With PBEsol on r²SCAN geometries, we obtain for Ga migration by the vacancy mechanism in MoSi2 [I4/mmm] (on Si's site, paired with a vacancy of Si) (remark: the same calculation in r2SCAN missed its lab check; may not be converged with the cell's size) an extrinsic diffusion activation energy (fixed vacancy concentration) of 0.74 eV.
With optB88-vdW//rev-vdW-DF2, we obtain for the reaction Al(dmap)(CH3)* → Al(dmap)* + CH3* on Al-terminated Ni2Al3(10-11) (dmap: 1-dimethylamino-2-propoxide) (remark: this method puts whole depositions too far uphill) a surface reaction energy ΔE, each adsorbate in its own cell of -0.01 eV.
With PBEsol, we obtain for the band of the antisymmetric Sn-O stretch of O bonded to Mo and three Sn (mixed with the Sn-O stretch of O bonded to Mo and Sn; the lower in wavenumber of 2 such; one mode per cell) at the reacting site after the step MoO2Cl2 → MoO2Cl* + Cl* on pristine rutile SnO₂(110) surface (1.3 nm² cell) (remark: not checked against measurements; the product may have lower forms; rough, from few k-points) a sum of the two in-plane components of the infrared intensity per cell of 120 km/mol.
With r²SCAN, we obtain for molybdenum at the Σ9 (114)[11̄0] symmetric tilt grain boundary in fcc iridium (one solute atom per 1.25 nm²) (remark: only its sign was checked against measurements; the parted cell's thin grains changed as it relaxed) an effect of solute on work of separation, per solute atom, Rice-Wang (positive = cohesion-enhancing, negative = embrittling), without solute rearrangement to other surface sites of 0.70 eV and a work of separation with solute minus that without, per area (solute not moved to another surface site after cleavage) of 0.09 J/m^2.
Calculations on Ga on C's site in 3C-SiC [F-43m] (charge +1, 2 unpaired electrons) with r²SCAN (remark: rough, as its electronic state depends on the k-points) yield an on-site force constant of Ga along the softest direction of 14.4 eV/Å², an intermediate principal on-site spring constant k_mid of gallium of 14.4 eV/Å² and a maximum principal value of the onsite force-constant tensor Φ_ii of the gallium atom of 24.5 eV/Å².
Calculations on the Hf-vacancy pair (Hf_Ga–V_Ga) in monoclinic gallium oxide (on the Ga site with 4 O neighbours at a mean 1.84 Å and the Ga site with 4 O neighbours at a mean 1.84 Å, net spin 1 μB at charge -1 and 0 μB at charge -2, in a metastable form at charge -1) with r²SCAN (remark: it has rearranged away from the named sites; one charge is never the lowest (negative U); such energies were too low in their lab check) yield a classical (Franck-Condon) emission energy for radiative electron capture at charge -1 of 1.21 eV.
With r²SCAN ΔSCF on r²SCAN+rVV10 geometries, we obtain for a C atom (bonded to 3 H and C) of intact adsorbed BuOH on pristine Co(0001) (coverage 1.19 per nm²) (remark: not checked against measurements; the hole is probably overscreened in this small cell) a core-level C 1s binding-energy shift (relative to C bonded to 3 H and C in gaseous BuOH, after adding the adsorbate-free surface's work function) of -0.66 eV and a final-state (screening) part of the C 1s shift (relative to C bonded to 3 H and C in gaseous BuOH, after adding the adsorbate-free surface's work function) of -1.85 eV.
Calculations on the Mg-vacancy pair (Mg_Al–V_O) in rhombohedral perovskite lanthanum aluminate (charge -1) with r²SCAN (remark: the vacancy's electrons may be shared out unevenly) yield an average Bader charge of 4 O atoms 2.2 Å from the defect center of -1.53 e, a La Bader charge (one atom, 2.7 Å from the defect center) of 1.98 e, an Al Bader charge (one atom, 2.8 Å from the defect center) of 1.66 e, an average Bader charge of 2 La atoms 2.8 Å from the defect center of 2.02 e, a La Bader charge (one atom, 2.9 Å from the defect center) of 2.06 e and an O Bader charge (one atom, 2.9 Å from the defect center) of -1.52 e.
Calculations on an O atom (bonded to 1 H at 0.97 Å and 2 Si at 1.79 to 1.80 Å; bonded to the added H; 0.5 Å into the amorphous SiO2 from the interface) at N on C's site with added H (charge +2; 0.5 Å into the 4H-SiC from the interface) in a stack of SiO₂ film on (112̄0)-oriented 4H-SiC with HSE06 ΔSCF (remark: atoms' shifts narrowly missed their lab check; one small model of the interface) yield an O 1s chemical shift from the average binding energy in the bulk-like region of the amorphous SiO₂ in the absence of the defect of 3.63 eV.
With PBEsol on r²SCAN geometries, we obtain for Cr diffusion by exchange with a vacancy in tantalum diboride (TaB₂) [P6/mmm] (on Ta's site, paired with a vacancy of Ta) (remark: not checked against measurements) a solute–vacancy binding energy (positive = attractive) of -0.02 eV.
Calculations on reacted SiH3(NiPr2) (split into C6H16ClNSi (with Cl from the slab, with no bond to the surface) and H (on Ge)) on Cl/Si₀.₅Ge₀.₅(100)-(2×1) with two Cl per dimer, one on each atom (coverage 0.82 per nm²) with r²SCAN on r²SCAN+rVV10 geometries (remark: one random arrangement of the alloy; other products may be lower) yield an E_vac(with adsorbate) − E_vac(without adsorbate) of -0.52 eV.
With r²SCAN, we obtain for an O atom (bonded to 1 In and 2 Ga; 2.69 Å from the defect) at an O vacancy (charge +2; the missing O was bonded to 1 In, 1 Ga and 2 Zn; nearest metals Ga at 2.5 Å, In at 2.6 Å, Zn at 2.6 Å, Zn at 3.4 Å and Ga at 3.5 Å) in In-Ga-Zn oxide (amorphous, 1:2:1 metal atomic ratio) (remark: such values missed their lab check; a learned potential made the glass) an electric quadrupole coupling constant C_Q of the O-17 nucleus of 4.65 MHz and a quadrupolar asymmetry of 0.41.